Calculated properties

| crystal | symmetry | functional | lowest optical phonon at the zone centre (negative if imaginary) [cm⁻¹] |
|---|---|---|---|
| SnGePb<sub>4</sub> | P3m1, no. 156 | PET-MAD-S 1.6 (machine-learned potential) | 19.66 |
| SnSi<sub>4</sub>Ge<sub>5</sub> | I-4, no. 82 | GFN1-xTB (tight binding) | 72.40 |